At the r2SCAN level, SrPtSn$_3$ (#107) shows a colour CIELAB (L*) of 79, a colour CIELAB (a*) of 0.00, a colour CIELAB (b*) of -1 and a colour CIELAB (C*) of 1. At the r2SCAN level, CaCu$_2$GeSi (#107) shows a colour CIELAB (L*) of 67, a colour CIELAB (a*) of 3, a colour CIELAB (b*) of -5 and a colour CIELAB (C*) of 6. At the r2SCAN level, Dy2Pt7In16 (Cmmm) shows a colour CIELAB (L*) of 81, a colour CIELAB (a*) of -1, a colour CIELAB (b*) of 1 and a colour CIELAB (C*) of 2. According to r2SCAN, TaCuSi (#62) has a colour CIELAB (L*) of 75, a colour CIELAB (a*) of -1, a colour CIELAB (b*) of 0.00 and a colour CIELAB (C*) of 1. At the r2SCAN level, Ba$_8$Ag$_2$Au$_3$ (#65) shows a colour CIELAB (L*) of 69, a colour CIELAB (a*) of 8, a colour CIELAB (b*) of 25 and a colour CIELAB (C*) of 26. According to r2SCAN, HfTi$_5$Fe$_6$ (#65) has a colour CIELAB (L*) of 81, a colour CIELAB (a*) of 1, a colour CIELAB (b*) of 0.00 and a colour CIELAB (C*) of 1. At the r2SCAN level, Y$_3$Ru$_2$Ge$_3$ (#63) shows a colour CIELAB (L*) of 72, a colour CIELAB (a*) of 1, a colour CIELAB (b*) of 0.00 and a colour CIELAB (C*) of 1. According to r2SCAN, hexagonal HfRuP has a colour CIELAB (L*) of 77, a colour CIELAB (a*) of -1, a colour CIELAB (b*) of 2 and a colour CIELAB (C*) of 2.